Simulation summary

We ran r2SCAN with the RPA's correction on a neutral zinc-site vacancy (VZn) in Ta-Rh-Zn compound TaRh4Zn3 (space group P4/mmm) and found that its RPA-corrected zinc vacancy formation energy is 2.48 eV.